Within r2SCAN, Sn on Ga's site with added F near the interface of amorphous HfO2 on amorphous InGaZnO4 (1.1 Å into the amorphous InGaZnO4 from interface 1) (remark: one site in one model; a lower state of another sort isn't counted; the passivant doesn't stay bonded at the defect; includes a wider rearrangement of the stack; not checked against measurements) is found to have a F binding energy with E_F at the valence band edge of a-InGaZnO4 (free-atom reference, positive = bound) of 3.60 eV.
Within r2SCAN, an O vacancy with added F near the interface of Al2O3 on 4H-SiC(0001) (0.8 Å into the amorphous Al2O3 from interface 1, the Si face, (0001), of 4H-SiC against Al2O3) (remark: one site in one model; a lower structure may be missing; not checked against measurements) is found to have an energy required to remove the bound F as a free atom when the Fermi level lies at the 4H-SiC valence band maximum (VBM) of 6.27 eV.
Within HISS, N substituting for O, with F added, near the a-SiO2/a-InGaZnO4 interface (depth in a-InGaZnO4 = 1.3 Å, relative to interface 1) (remark: one site in one model; its depth differs with its charge; not checked against measurements) is found to have an energy required to remove the F atom to a free neutral atom at fixed defect charge -1 of 3.04 eV and a binding energy of F relative to a free F atom (positive if bound), Fermi level at the CBM of amorphous InGaZnO4 of 3.52 eV.
Within HISS, an N dangling bond (backed by two Si and one Ga) with added F near the interface of Si3N4 on the polar faces of Al0.25Ga0.75N (1.3 Å into the amorphous Si3N4 from interface 1, the metal face, (0001), of Al0.25Ga0.75N against Si3N4) (remark: one site in one model; the site was built around H, so may be tight; a lower structure may be missing; the passivant doesn't stay bonded at the defect; the defect moves or rebonds away from this site; not checked against measurements) is found to have an energy required to remove the F atom to a free neutral atom at fixed defect charge -1 of 2.24 eV, a F binding energy E_b (free-atom reference, positive if bound, E_F at Al0.25Ga0.75N midgap) of 2.64 eV and an E_b vs. free F atom (E_F = E_c of Al0.25Ga0.75N, > 0 if bound) of 4.94 eV.
Within HSE06, an oxygen vacancy with F added, close to the interface between SiO2 and Si(001) (model 2) (located in Si, interface 1 at a distance of 0.8 Å) (remark: one site in one model; the passivant doesn't stay bonded at the defect; not checked against measurements) is found to have an energy required to remove the F atom to a free neutral atom at fixed defect charge 0 of 3.72 eV.
Within r2SCAN, an O vacancy with added F near the interface of Al2O3 on As-terminated GaAs(001) (1.8 Å into the amorphous Al2O3 from interface 1, the upper As-terminated (001) face of GaAs against Al2O3) (remark: one site in one model; includes a wider rearrangement of the stack; its depth differs with its charge; not checked against measurements) is found to have an energy required to remove the F atom to a free neutral atom at fixed defect charge -1 of 6.49 eV, a F binding energy E_b (free-atom reference, positive if bound, E_F at GaAs midgap) of 5.68 eV and an E_b vs. free F atom (E_F = E_c of GaAs, > 0 if bound) of 6.11 eV.
V_O with added F near the a-HfO2/a-SiO2 interface (model 2) (depth in a-HfO2 = 1.0 Å, relative to interface 1) was studied in r2SCAN (remark: one site in one model; a lower structure may be missing; not checked against measurements), where its F binding energy with E_F at the valence band edge of a-HfO2 (free-atom reference, positive = bound) equals 4.32 eV and its detachment energy of fluorine as a free atom when the Fermi level lies at midgap of amorphous HfO2 equals 6.54 eV.
Within HISS, Sn substituting for In, with F added, near the a-HfO2/a-In2O3 interface (depth in a-In2O3 = 0.3 Å, relative to interface 1) (remark: one site in one model; includes a wider rearrangement of the stack; not checked against measurements) is found to have a F binding energy with E_F at the valence band edge of a-In2O3 (free-atom reference, positive = bound) of 4.09 eV and a detachment energy of fluorine as a free atom when the Fermi level lies at midgap of amorphous In2O3 of 2.61 eV.
Within HSE06, a regular C-C bond with added F near the interface of SiO2 on the polar faces of 4H-SiC (model 4) (interface 1 (SiO2 on the silicon face, (0001), of 4H-SiC), 1.1 Å into the 4H-SiC) (remark: one site in one model; the passivant doesn't stay bonded at the defect; the defect moves or rebonds away from this site; not checked against measurements) is found to have an energy required to remove the F atom to a free neutral atom at fixed defect charge 0 of 1.72 eV and an energy required to remove the bound F as a free atom when the Fermi level lies at the 4H-SiC valence band maximum (VBM) of 3.32 eV.